compound, space group, system, functional, remark, result
COZr2, "P4mm, no. 99", on the lattice of Zr2CN, r2SCAN, -, mean nearest-neighbor separation 2.276 Å; average distance from the O site to its 6 nearest neighbors 2.347 Å
InNiPdZn, "F-43m, no. 216", -, BLYP, -, average volume per atom 16.2 A^3/atom
CaInNi2Zn2, "P-3m1, no. 164", -, LDA, -, density of electronic states g(E) within roughly 0.2 eV on either side of the Fermi level 0.423 states/eV per atom; G_VRH 39.88 GPa; E_VRH 102.8 GPa; elastic stiffness constant C11 185.1 GPa; elastic stiffness constant C12 75.35 GPa; elastic stiffness constant C13 53.28 GPa
K2TeS2, Cmc21, on the lattice of Rb2TeS2, r2SCAN, without LO-TO splitting, ω_max(Γ) 338 cm-1
AlAs2GaIn2PSb, "Pm, no. 6", -, LDA, -, average volume per atom 25.6 A^3/atom
SrVO2, C2/m, -, PET-OMat-S (machine-learned potential), doubtful, average volume per atom 13.6 A^3/atom
PbSn2ZnS4, Cm, -3% biaxial strain in the (100) plane, r2SCAN+SOC, -, average volume per atom 25.2 A^3/atom
C2Nb2TaW, "P3m1, no. 156", -, PBEsol, -, elastic stiffness constant C33 491.2 GPa; elastic stiffness constant C44 108.8 GPa; orientationally averaged unscreened plasma frequency 4.338 eV; unscreened plasma energy in the basal plane 4.244 eV; c-axis Drude plasma frequency 4.519 eV; direction-averaged ρλ 14.26 10⁻¹⁶ Ω m²